Computed values

Si<sub>2</sub>H<sub>6</sub>* → SiH<sub>3</sub>SiH<sub>2</sub>* + H* on Mo<sub>3</sub>Si(110), Si-terminated, 3.0 CO nm⁻² precoverage (1.35 nm² cell) was studied in harmonic transition-state theory on r²SCAN+rVV10//rev-vdW-DF2 (remark: the same calculation in rev-vdW-DF2 missed its lab check on clean surfaces' barriers; an adsorbate has partly split; the saddle has no imaginary mode on a rigid slab), where its log10 of the forward rate constant in s⁻¹ (200 °C) equals 12.7, its log10 of the forward rate constant in s⁻¹ (300 °C) equals 12.7, its log10 of the forward rate constant in s⁻¹ (400 °C) equals 12.7 and its log10 of the backward rate constant in s⁻¹ (300 °C, per site at unit coverages) equals 8.9.
Within harmonic transition-state theory on rev-vdW-DF2, SiBr<sub>2</sub>I* → SiBr<sub>2</sub>* + I* on the Si-terminated Mo<sub>5</sub>Si<sub>3</sub>(110) surface (remark: this method missed its lab check on barriers; further bonds break past the saddle) is found to have a log10 of the forward rate constant in s⁻¹ (200 °C) of 11.2, a log10 of the forward rate constant in s⁻¹ (300 °C) of 11.5, a log10 of the forward rate constant in s⁻¹ (400 °C) of 11.7 and a log10 of the backward rate constant in s⁻¹ (300 °C, per site at unit coverages) of 2.4.
Within harmonic transition-state theory on rev-vdW-DF2, the dissociation of adsorbed COOH into adsorbed CO<sub>2</sub> and H on the Si/Ti-terminated Ti<sub>5</sub>Si<sub>3</sub>(0001) surface (remark: this method missed its lab check on barriers; the program warned about an electronic state) is found to have a log10 of the forward rate constant in s⁻¹ (200 °C) of 6.3, a log10 of the forward rate constant in s⁻¹ (300 °C) of 7.5, a log10 of the forward rate constant in s⁻¹ (400 °C) of 8.3 and a log10 of the backward rate constant in s⁻¹ (300 °C, per site at unit coverages) of -7.1.
the reaction Rh(cod)(Cp)* → Rh(Cp)* + cod* on Rh(211) precovered with 7.9 O per nm² (1.78 nm² cell, cod: 1,5-cyclooctadiene) was studied in harmonic transition-state theory on rev-vdW-DF2 (remark: this method missed its lab check on clean surfaces' barriers; the surface itself rearranges; the layer rearranges into a higher form than its reference, and a lower one may exist; an adsorbate's ring lies on the surface, and has nearly left its metal; DFT didn't follow the whole path; may be too fast, as any rise to the separated fragments isn't counted), where its log10 of the forward rate constant in s⁻¹ (200 °C) equals 3.8, its log10 of the forward rate constant in s⁻¹ (300 °C) equals 6.0 and its log10 of the forward rate constant in s⁻¹ (400 °C) equals 7.5.
Within harmonic transition-state theory on optB88-vdW//rev-vdW-DF2, the reaction cyclo[C(CH3)(SiI2)CHCHCHCH]* → (MeCp)* + SiI2* on Si-terminated HfSi(210) (axes b < c < a) (remark: the same calculation in rev-vdW-DF2 missed its lab check on barriers) is found to have a log10 of the forward rate constant in s⁻¹ (200 °C) of 4.1, a log10 of the forward rate constant in s⁻¹ (300 °C) of 5.8, a log10 of the forward rate constant in s⁻¹ (400 °C) of 6.9 and a log10 of the backward rate constant in s⁻¹ (300 °C, per site at unit coverages) of -0.1.
Within harmonic transition-state theory on optB88-vdW//rev-vdW-DF2, the reaction Ir(MeCp)(chd)* → Ir(cyclo[CH2CHCHCHCHCH])(MeCp)* + H* on Ir(211) precovered with 7.7 O per nm² (1.82 nm² cell, chd: 1,3-cyclohexadiene) (remark: the same calculation in rev-vdW-DF2 missed its lab check on clean surfaces' barriers; an adsorbate's ring lies on the surface, and has nearly left its metal; an adsorbed state may be short-lived; the barrier may be far too high, as the path may not begin at the reactant's lowest pose; may be too fast, as any rise to the separated fragments isn't counted) is found to have a log10 of the forward rate constant in s⁻¹ (200 °C) of -0.8, a log10 of the forward rate constant in s⁻¹ (300 °C) of 1.4 and a log10 of the forward rate constant in s⁻¹ (400 °C) of 2.9.
the MoNBr(a) + H(a) → MoN(a) + HBr(a) step on a β-Mo<sub>2</sub>N(001) slab with both Mo and N in the terminating layer was studied in harmonic transition-state theory on optB88-vdW//rev-vdW-DF2 (remark: the same calculation in rev-vdW-DF2 missed its lab check on barriers; the path's real top is probably higher; only an estimate, as no saddle converged), where its log10 of the forward rate constant in s⁻¹ (200 °C, per site at unit coverages) equals -14.1, its log10 of the forward rate constant in s⁻¹ (300 °C, per site at unit coverages) equals -9.2 and its log10 of the forward rate constant in s⁻¹ (400 °C, per site at unit coverages) equals -5.7.
Within harmonic transition-state theory on optB88-vdW//rev-vdW-DF2, the reaction SiCl2F* → SiClF* + Cl* on Co/Si-terminated CoSi2(110) (remark: the same calculation in rev-vdW-DF2 missed its lab check on barriers) is found to have a log10 of the forward rate constant in s⁻¹ (200 °C) of 10.7, a log10 of the forward rate constant in s⁻¹ (300 °C) of 11.0, a log10 of the forward rate constant in s⁻¹ (400 °C) of 11.2 and a log10 of the backward rate constant in s⁻¹ (300 °C, per site at unit coverages) of 11.6.
Within harmonic transition-state theory on RPBE//rev-vdW-DF2, the reaction Ru(C6H6)(tmm)* + O* → Ru(CH2C(CH)CH2)(C6H6)* + OH* on Ru(0001) precovered with 10.1 O per nm² (1.59 nm² cell, tmm: trimethylenemethane) (remark: may be too fast, as any rise to the separated fragments isn't counted) is found to have a log10 of the forward rate constant in s⁻¹ (200 °C, per site at unit coverages) of 0.0, a log10 of the forward rate constant in s⁻¹ (300 °C, per site at unit coverages) of 2.3 and a log10 of the forward rate constant in s⁻¹ (400 °C, per site at unit coverages) of 3.9.
Within harmonic transition-state theory on r²SCAN+rVV10//rev-vdW-DF2, the surface reaction SiH<sub>3</sub>Cl* → SiH<sub>3</sub>* + Cl* on silicon-terminated tetragonal MoSi<sub>2</sub>(112) precovered with 4.0 N(CH<sub>3</sub>)<sub>2</sub>/nm² (1.24 nm² cell) (remark: the same calculation in rev-vdW-DF2 missed its lab check on clean surfaces' barriers; the barrier may be too low, as DFT didn't follow the whole path) is found to have a log10 of the forward rate constant in s⁻¹ (200 °C) of -4.2, a log10 of the forward rate constant in s⁻¹ (300 °C) of -1.3, a log10 of the forward rate constant in s⁻¹ (400 °C) of 0.7 and a log10 of the reaction probability per collision from the gas (300 °C, if the layer doesn't block it) of -14.0.
Within harmonic transition-state theory on RPBE//rev-vdW-DF2, BOC(CH<sub>3</sub>)(CHC(CH<sub>3</sub>)(O))_ad → acac_ad + B_ad on platinum (111) (acac: acetylacetonate) is found to have a log10 of the forward rate constant in s⁻¹ (200 °C) of -2.0, a log10 of the forward rate constant in s⁻¹ (300 °C) of 0.7, a log10 of the forward rate constant in s⁻¹ (400 °C) of 2.6 and a log10 of the backward rate constant in s⁻¹ (300 °C, per site at unit coverages) of 13.1.
the reaction Al(CH3)* → Al* + CH3* on Al-terminated Al3Ti(110) precovered with 10.7 C per nm² (1.4 nm² cell) was studied in harmonic transition-state theory on r²SCAN+rVV10//rev-vdW-DF2 (remark: the same calculation in rev-vdW-DF2 missed its lab check on clean surfaces' barriers; the surface itself rearranges; the layer has a lower arrangement that the search missed; the saddle has no imaginary mode on a rigid slab; may include a further rebuilding of the surface), where its log10 of the forward rate constant in s⁻¹ (200 °C) equals 5.5, its log10 of the forward rate constant in s⁻¹ (300 °C) equals 6.6 and its log10 of the forward rate constant in s⁻¹ (400 °C) equals 7.4.
Within harmonic transition-state theory on r²SCAN+rVV10//rev-vdW-DF2, the dissociation of adsorbed CHC into adsorbed C2 and H on the Al/Ru-terminated RuAl(110) surface (remark: the same calculation in rev-vdW-DF2 missed its lab check on barriers; the slab's lower magnetic state isn't used) is found to have a log10 of the forward rate constant in s⁻¹ (200 °C) of 2.0, a log10 of the forward rate constant in s⁻¹ (300 °C) of 4.0, a log10 of the forward rate constant in s⁻¹ (400 °C) of 5.5 and a log10 of the backward rate constant in s⁻¹ (300 °C, per site at unit coverages) of 4.9.
the surface reaction SiH<sub>2</sub>I<sub>2</sub>* → SiH<sub>2</sub>I* + I* on silicon-terminated tetragonal WSi<sub>2</sub>(112) precovered with 9.6 CO/nm² (1.24 nm² cell) was studied in harmonic transition-state theory on RPBE//rev-vdW-DF2 (remark: the surface itself rearranges; the layer rearranges into a lower form than its reference; an adsorbed state may be short-lived; the layer has a lower arrangement that the search missed; the barrier may be too high, as the path starts above the reactants' lowest state; counts from the reactant's rearranged layer; the top may be too high, as its layer is in a higher form than the reactant's; the search may have missed a lower arrangement of the layer; may include a further rebuilding of the surface; the layer is metastable; only an estimate, as no saddle converged; the reactant is unbound in this method, so this means little), where its log10 of the forward rate constant in s⁻¹ (200 °C) equals -4.8, its log10 of the forward rate constant in s⁻¹ (300 °C) equals -1.5 and its log10 of the forward rate constant in s⁻¹ (400 °C) equals 0.8.
Within harmonic transition-state theory on RPBE//rev-vdW-DF2, the surface step W(C<sub>2</sub>H<sub>5</sub>)Cl<sub>4</sub>* + H* → WCl<sub>4</sub>* + C<sub>2</sub>H<sub>6</sub>* on the (110) face of tungsten (remark: only an estimate, as no saddle converged) is found to have a log10 of the forward rate constant in s⁻¹ (200 °C, per site at unit coverages) of -2.2, a log10 of the forward rate constant in s⁻¹ (300 °C, per site at unit coverages) of 0.5, a log10 of the forward rate constant in s⁻¹ (400 °C, per site at unit coverages) of 2.5 and a log10 of the backward rate constant in s⁻¹ (300 °C, per site at unit coverages) of -1.1.
the reaction CuI* → Cu* + I* on Al-terminated θ-CuAl2(001) precovered with 15.7 Al per nm² (1.46 nm² cell) was studied in harmonic transition-state theory on RPBE//rev-vdW-DF2 (remark: the surface itself rearranges; it may split as it lands), where its log10 of the forward rate constant in s⁻¹ (200 °C) equals 12.1, its log10 of the forward rate constant in s⁻¹ (300 °C) equals 12.1 and its log10 of the forward rate constant in s⁻¹ (400 °C) equals 12.1.
Within harmonic transition-state theory on rev-vdW-DF2, the reaction AlH(hfac)* → Al(hfac)* + H* on Cu(111) (hfac: hexafluoroacetylacetonate) (remark: this method missed its lab check on barriers) is found to have a log10 of the forward rate constant in s⁻¹ (200 °C) of 12.0, a log10 of the forward rate constant in s⁻¹ (300 °C) of 12.3, a log10 of the forward rate constant in s⁻¹ (400 °C) of 12.5 and a log10 of the backward rate constant in s⁻¹ (300 °C, per site at unit coverages) of 11.3.
the reaction TiI4* + Al* → TiI3* + AlI* on Al-terminated γ-TiAl(110) precovered with 17.5 Al per nm² (1.37 nm² cell) was studied in harmonic transition-state theory on optB88-vdW//rev-vdW-DF2 (remark: the same calculation in rev-vdW-DF2 missed its lab check on clean surfaces' barriers; an adsorbed state may be short-lived; it may split as it lands; may be too fast, as any rise to the separated fragments isn't counted), where its log10 of the forward rate constant in s⁻¹ (200 °C, per site at unit coverages) equals 10.1, its log10 of the forward rate constant in s⁻¹ (300 °C, per site at unit coverages) equals 10.5 and its log10 of the forward rate constant in s⁻¹ (400 °C, per site at unit coverages) equals 10.8.
the reaction Hf(CH3O)(MeCp)2(NH2)* → Hf(CH3OH)(MeCp)2(NH)* on Hf/N-terminated HfN(100) was studied in harmonic transition-state theory on rev-vdW-DF2 (remark: this method missed its lab check on barriers; the barrier may be far too high, as the path may not begin at the reactant's lowest pose), where its log10 of the forward rate constant in s⁻¹ (200 °C) equals -17.1, its log10 of the forward rate constant in s⁻¹ (300 °C) equals -11.7 and its log10 of the forward rate constant in s⁻¹ (400 °C) equals -8.0.
Within harmonic transition-state theory on optB88-vdW//rev-vdW-DF2, Co(CH<sub>2</sub>CHCH<sub>2</sub>)(CO)<sub>3</sub>* → Co(CO)<sub>3</sub>* + CH<sub>2</sub>CHCH<sub>2</sub>* on CH<sub>2</sub>CHCH<sub>2</sub>-precovered (2.6 nm⁻²) Co/Si-terminated CoSi(100) (1.56 nm² cell) (remark: the same calculation in rev-vdW-DF2 missed its lab check on clean surfaces' barriers; may be too fast, as any rise to the separated fragments isn't counted) is found to have a log10 of the forward rate constant in s⁻¹ (200 °C) of 2.3, a log10 of the forward rate constant in s⁻¹ (300 °C) of 4.3 and a log10 of the forward rate constant in s⁻¹ (400 °C) of 5.8.
the reaction Ni(dmap)2* → Ni(dmap)* + dmap* on Al/Ni-terminated NiAl(110) precovered with 1.2 dmap per nm² (1.64 nm² cell, dmap: 1-dimethylamino-2-propoxide) was studied in harmonic transition-state theory on RPBE//rev-vdW-DF2 (remark: the layer has a lower arrangement that the search missed; the search may have missed a lower arrangement of the layer; may be too fast, as any rise to the separated fragments isn't counted; DFT didn't follow the whole path; the reactant is unbound in this method, so this means little), where its log10 of the forward rate constant in s⁻¹ (200 °C) equals 13.0, its log10 of the forward rate constant in s⁻¹ (300 °C) equals 13.1 and its log10 of the forward rate constant in s⁻¹ (400 °C) equals 13.1.
Within harmonic transition-state theory on optB88-vdW//rev-vdW-DF2, the reaction Ir(acac)(CO)* → Ir(CO)* + acac* on Si-terminated IrSi(011) (axes b < a < c) (acac: acetylacetonate) (remark: the same calculation in rev-vdW-DF2 missed its lab check on barriers; DFT didn't follow the whole path) is found to have a log10 of the forward rate constant in s⁻¹ (200 °C) of 11.1, a log10 of the forward rate constant in s⁻¹ (300 °C) of 11.4, a log10 of the forward rate constant in s⁻¹ (400 °C) of 11.7 and a log10 of the backward rate constant in s⁻¹ (300 °C, per site at unit coverages) of 13.1.
H<sub>2</sub>O* → OH* + H* on Mo(110) precovered with 6.2 I/nm² (1.12 nm² cell) was studied in harmonic transition-state theory on r²SCAN+rVV10//rev-vdW-DF2 (remark: the same calculation in rev-vdW-DF2 missed its lab check on clean surfaces' barriers), where its log10 of the forward rate constant in s⁻¹ (200 °C) equals 7.4, its log10 of the forward rate constant in s⁻¹ (300 °C) equals 8.3, its log10 of the forward rate constant in s⁻¹ (400 °C) equals 8.9 and its log10 of the backward rate constant in s⁻¹ (300 °C, per site at unit coverages) equals -2.5.
Within harmonic transition-state theory on r²SCAN+rVV10//rev-vdW-DF2, CH<sub>3</sub>CH(CH<sub>3</sub>)NH<sub>2</sub>* → CH<sub>3</sub>CH(CH<sub>3</sub>)NH* + H* on the Al-terminated Ni<sub>2</sub>Al<sub>3</sub>(10-11) surface (remark: the same calculation in rev-vdW-DF2 missed its lab check on barriers) is found to have a log10 of the forward rate constant in s⁻¹ (200 °C) of 5.4, a log10 of the forward rate constant in s⁻¹ (300 °C) of 6.8, a log10 of the forward rate constant in s⁻¹ (400 °C) of 7.7, a log10 of the backward rate constant in s⁻¹ (300 °C, per site at unit coverages) of -2.9 and a log10 of the reaction probability per collision from the gas (300 °C) of 0.0.
Within harmonic transition-state theory on optB88-vdW//rev-vdW-DF2, the reaction RuCl2(CO)3* → RuCl(CO)3* + Cl* on Ru/Si-terminated CsCl-type RuSi(110) precovered with 4.1 I per nm² (0.97 nm² cell) (remark: the same calculation in rev-vdW-DF2 missed its lab check on clean surfaces' barriers; may be too fast, as any rise to the separated fragments isn't counted) is found to have a log10 of the forward rate constant in s⁻¹ (200 °C) of 4.6, a log10 of the forward rate constant in s⁻¹ (300 °C) of 6.0 and a log10 of the forward rate constant in s⁻¹ (400 °C) of 7.1.
AlH<sub>2</sub>(CH<sub>3</sub>O)* → AlH<sub>2</sub>* + CH<sub>3</sub>O* on D0₂₃ ZrAl<sub>3</sub>(110) (Al-terminated) was studied in harmonic transition-state theory on RPBE//rev-vdW-DF2, where its log10 of the forward rate constant in s⁻¹ (200 °C) equals 5.1, its log10 of the forward rate constant in s⁻¹ (300 °C) equals 6.4, its log10 of the forward rate constant in s⁻¹ (400 °C) equals 7.4, its log10 of the backward rate constant in s⁻¹ (300 °C, per site at unit coverages) equals 8.3 and its log10 of the reaction probability per collision from the gas (300 °C) equals 0.0.
the reaction Ta(CH3)(NH)Cl2* → Ta(NH)Cl2* + CH3* on N-terminated ε-TaN(10-11) was studied in harmonic transition-state theory on RPBE//rev-vdW-DF2 (remark: the barrier may be far too high, as the path may not begin at the reactant's lowest pose; DFT didn't follow the whole path), where its log10 of the forward rate constant in s⁻¹ (200 °C) equals 3.5, its log10 of the forward rate constant in s⁻¹ (300 °C) equals 5.1, its log10 of the forward rate constant in s⁻¹ (400 °C) equals 6.2 and its log10 of the backward rate constant in s⁻¹ (300 °C, per site at unit coverages) equals -0.6.
Within harmonic transition-state theory on r²SCAN+rVV10//rev-vdW-DF2, Al(CH<sub>3</sub>)<sub>2</sub>Cl(ad) → Al(CH<sub>3</sub>)<sub>2</sub>(ad) + Cl(ad) on Al/Ir-terminated IrAl(110) precovered with CH<sub>3</sub> at 7.8 × 10¹⁴ cm⁻² (1.02 nm² cell) (remark: the same calculation in rev-vdW-DF2 missed its lab check on clean surfaces' barriers; the surface itself rearranges; the layer rearranges into a higher form than its reference, and a lower one may exist; may be too fast, as any rise to the separated fragments isn't counted) is found to have a log10 of the forward rate constant in s⁻¹ (200 °C) of -15.5, a log10 of the forward rate constant in s⁻¹ (300 °C) of -11.0, a log10 of the forward rate constant in s⁻¹ (400 °C) of -7.8 and a log10 of the reaction probability per collision from the gas (300 °C, if the layer doesn't block it) of -22.1.
the reaction CNH2* → NH2* + C* on Al/Cu-terminated η2-CuAl(001) (axes b < c < a) was studied in harmonic transition-state theory on RPBE//rev-vdW-DF2, where its log10 of the forward rate constant in s⁻¹ (200 °C) equals 6.4, its log10 of the forward rate constant in s⁻¹ (300 °C) equals 7.7, its log10 of the forward rate constant in s⁻¹ (400 °C) equals 8.6 and its log10 of the backward rate constant in s⁻¹ (300 °C, per site at unit coverages) equals -1.6.